DFT results

Within r²SCAN, tetragonal YAu<sub>2</sub>Si<sub>2</sub> in I4/mmm is found to have an electronic DOS in a window of about ±0.4 eV centered on the Fermi energy of 0.236 states/eV per atom.
Arsenic on the iridium site (As<sub>Ir</sub>) in L10 VIr in P4/mmm (on 1 of 16 sublattice sites) was studied in MS-PBEl, where its electronic DOS in a window of about ±0.4 eV centered on the Fermi energy equals 0.935 states/eV per atom.